crystal & space group & case & functional & remark & result \\
\hline
In-Ga-O in the amorphous phase (In:Ga at. ratio 1:2) & - & O atom (bonded to 2 In and 1 Ga; 2.75 Å from the defect) at an O vacancy holding two H (charge 0; as two H on metals; the missing O was bonded to 2 In and 1 Ga; nearest metals Ga at 1.9 Å, Ga at 2.7 Å, In at 2.9 Å, Ga at 3.2 Å and In at 3.3 Å) & HSE06 on r2SCAN geometries & such values missed their lab check; a learned potential made the glass & electric quadrupole coupling constant C_Q of the O-17 nucleus 6.20 MHz \\
ordered Hf0.5Zr0.5O2 & Pc & F-Sc pair (F_O–Sc_Hf), polar orthorhombic phase, Hf and Zr in alternate (001) planes, charge -1, spin 1/2, on the O site with 2 Hf and 1 Zr at a mean 2.11 Å, about C1 symmetry, nucleus: Zr with 7 O at 2.02 to 2.30 Å, 3.52 Å from the atom with the most spin & HSE06 & not checked against measurements & ⁹¹Zr quadrupole coupling constant C_Q 23.6 MHz; η_EFG 0.60 \\
F-43m SiGe containing 3.7×10²⁰ cm⁻³ of Pb_Ge defects (1.56% of Ge sites) & - & ordered alloy, periodic array of neutral dopants, at the undoped r2SCAN lattice, no spin-orbit coupling & TASK on r2SCAN geometries & not checked against measurements & energy shift of the top of the valence band on doping, with the cores of the host atoms lined up 0.030 eV; Bloch character retained by the valence band edge 98 %; proportion of the VBM wavefunction residing on Pb 2.1 %; ΔE_C on doping (host-core aligned) -0.002 eV; spectral weight retained by the conduction band edge 99 %; CBM weight on Pb 1.1 % \\
bulk ScF3 & Pm-3m & etch reaction ScF3(s) + H2O(g) → ScF2(OH)(g) + HF(g) & ωB97M-V//r2SCAN+rVV10 & only r2SCAN+rVV10 has a lab check's verdict & overall reaction energy, normalised to the number of atoms removed 4.34 eV \\